spinel CdIn₂O₄ in Fd-3m, No. 227, +0.75% biaxial strain in the (001) plane
functional: PBEsol
strain energy: 0.457 meV atom⁻¹
⟨σ∥⟩ (tension positive): 1.004 GPa

ordered W₀.₅Mo₀.₅S₂ in P-6m2, No. 187, +2% biaxial strain in the (0001) plane, other dimensions held
functional: PET-OMat-S+D3(BJ) (machine-learned potential)
strain energy: 11.67 meV atom⁻¹
⟨σ∥⟩ (tension positive): 5.153 GPa

W₂MoO₉ in Cmmm, No. 65, +3.6% biaxial strain in the (001) plane
functional: PET-OMat-S (machine-learned potential)
strain energy: 49.74 meV atom⁻¹
⟨σ∥⟩ (tension positive): 13.29 GPa

TiO2-II in Pbcn, +1% uniaxial strain along [010]
functional: PET-MAD-S 1.6 (machine-learned potential)
strain energy: 0.562 meV atom⁻¹
uniaxial stress σ (positive in tension): 1.813 GPa

Al4P3As in P-4m2, +1.5% biaxial strain in the (001) plane
functional: PET-OMat-S+D3(BJ) (machine-learned potential)
strain energy: 3.441 meV atom⁻¹
⟨σ∥⟩ (tension positive): 1.745 GPa

zinc blende AlP, +2% biaxial strain in the (001) plane, other dimensions held
functional: PBE
strain energy: 9.226 meV atom⁻¹
⟨σ∥⟩ (tension positive): 3.352 GPa

ZrS2, sheet, +1% biaxial strain in its plane
functional: LDA
strain energy: 2.255 meV atom⁻¹
average in-plane stress (tensile positive): 0.944 N/m

Rb2CdHfSe4 in P-6m2, +0.75% biaxial strain in the (0001) plane
functional: rev-vdW-DF2
strain energy: 0.743 meV atom⁻¹
⟨σ∥⟩ (tension positive): 0.448 GPa

Li₂GeS₃ in Cc, No. 9, +1.12% shear strain between [001] and [010]
functional: PBE
strain energy: 0.188 meV atom⁻¹
τ: 0.260 GPa

Au2Cu2InSn in I4mm, +3.38% shear strain between [110] and [001]
functional: PET-OMAD-S (machine-learned potential)
strain energy: 1.647 meV atom⁻¹
τ: 0.911 GPa

ordered NaBr₀.₂₅Cl₀.₇₅ in Pm-3m, No. 221, +4.5% biaxial strain in the (001) plane, other dimensions held
functional: r²SCAN+D3(BJ)
strain energy: 21.74 meV atom⁻¹
⟨σ∥⟩ (tension positive): 2.683 GPa

trigonal Se, -2% biaxial strain in the (11-20) plane
functional: PBE+D3(BJ)
strain energy: 4.951 meV atom⁻¹
⟨σ∥⟩ (tension positive): -1.618 GPa

GaAl₂N₃ in P3m1, No. 156, +1% biaxial strain in the (0001) plane
functional: PBE+D3(BJ)
strain energy: 2.837 meV atom⁻¹
⟨σ∥⟩ (tension positive): 4.517 GPa

HfSnS4, sheet, +4.5% uniaxial strain along a shortest lattice vector
functional: LDA
strain energy: 16.46 meV atom⁻¹
in-plane uniaxial stress (+ tensile, − compressive): 3.043 N/m

Ti2MoFe in P2/m, +2% uniaxial strain along [001]
functional: MACE-MPA-0 (machine-learned potential)
strain energy: 2.326 meV atom⁻¹
uniaxial stress σ (positive in tension): 2.437 GPa

Al₆N₃PAs₂ in Cm, No. 8, -4.5% uniaxial strain along [001], other dimensions held
functional: PBEsol
strain energy: 17.65 meV atom⁻¹
uniaxial stress σ (positive in tension): -8.309 GPa

ScGa₂AlO₆ in R3, No. 146, +0.5% uniaxial strain along [11-20]
functional: MACE-MPA-0 (machine-learned potential)
strain energy: 0.194 meV atom⁻¹
uniaxial stress σ (positive in tension): 1.231 GPa

GeBiSbTe₄, ultrathin sheet, +4.8% biaxial strain in its plane
functional: SevenNet-l3i5 (machine-learned potential)
strain energy: 24.06 meV atom⁻¹
average in-plane stress (tensile positive): 3.163 N/m

ordered In₀.₄Ga₀.₄Al₀.₂Sb in Imm2, No. 44, -1.5% biaxial strain in the (001) plane
functional: PBE+D3(BJ)
remark: doubtful
strain energy: 3.244 meV atom⁻¹

cubic perovskite BaZrO₃, -2% biaxial strain in the (111) plane
functional: rigid-ion Morse (force field)
strain energy: 11.79 meV atom⁻¹
⟨σ∥⟩ (tension positive): -6.524 GPa

ordered Sc₀.₇₅Al₀.₂₅N in R-3m, No. 166, +0.75% biaxial strain in the (10-10) plane
functional: PET-MAD-S 1.6+D3(BJ) (machine-learned potential)
strain energy: 1.793 meV atom⁻¹
⟨σ∥⟩ (tension positive): 3.641 GPa

Zn₆WTeN₈ in Pm, No. 6, +2.4% uniaxial strain along [001]
functional: PBE
strain energy: 3.956 meV atom⁻¹
uniaxial stress σ (positive in tension): 4.131 GPa

SnSi7C8 in P3m1, +1.6% biaxial strain in the (0001) plane
functional: GFN1-xTB (tight binding)
strain energy: 8.785 meV atom⁻¹
⟨σ∥⟩ (tension positive): 7.428 GPa

ordered Ga₀.₇₅Al₀.₂₅P₀.₅As₀.₅ in Amm2, No. 38, +2.4% uniaxial strain along [010]
functional: r2SCAN
remark: doubtful: it includes the strain energy of another functional's geometry
strain energy: 7.909 meV atom⁻¹